Crystal; Symmetry; Theory; Remark; Formation energy per atom [eV per atom]
BaNbMnBi2; No. 119; SevenNet-0 (machine-learned potential); -; -0.12
FeAl2B6; No. 12; GGA-PBE; doubtful: it includes the strain energy of another functional's geometry; -0.07
Sc2Ru3Ni3C2; No. 115; revPBE; -; -0.30
ReMoS2Te2; P3m1; PBE+D3(BJ); -; -0.34
CdSnO2; No. 99; SevenNet-l3i5 (machine-learned potential); doubtful: it includes the strain energy of another functional's geometry; -0.99
Pb3SnTi2O9; Cm; GGA-PBEsol; -; -2.10
AlInN2; No. 51; PET-OMAD-S (machine-learned potential); doubtful: it includes the strain energy of another functional's geometry; -0.18
lanthanum yttrium oxide (LaYO3); No. 156; GGA-PBE; -; -3.39
Mg3Zn2O5; No. 166; r²SCAN+rVV10; -; -2.45
CdSnSi2O7; No. 5; GGA-PBEsol; doubtful: it includes the strain energy of another functional's geometry; -2.22
Hg2ZnTe3; No. 5; LDA; doubtful: it includes the strain energy of another functional's geometry; -0.10
InB2P3; Imm2; GGA-PBEsol; -; -0.11